Simulation summary

formula; symmetry; case; functional; remark; result
diamond cubic Si; Fd-3m; Hf on Si's site, in its lowest form at each charge; r²SCAN; -; one third of the trace of the isotropic elastic dipole tensor, Tr(P)/3, in the 0 charge state (positive if the defect expands the lattice) 8.9 eV
zinc-blende InP; F-43m; B on In's site, in its lowest form at each charge; HSE; -; one third of the trace of the isotropic elastic dipole tensor, Tr(P)/3, in the 0 charge state (positive if the defect expands the lattice) -16.4 eV
zinc-blende SiGe; F-43m; interstitial Si, an ordered alloy, in its lowest form at each charge; r²SCAN; not checked against measurements; isotropic elastic dipole in charge state +2 with the Fermi level at the VBM (positive for lattice expansion) 8.7 eV
Au; #225; Co on a lattice site; RPBE; the same calculation in PBEsol missed its lab check; diagonal component of the isotropic elastic dipole tensor, P_11 = P_22 = P_33 (positive for lattice expansion) -3.7 eV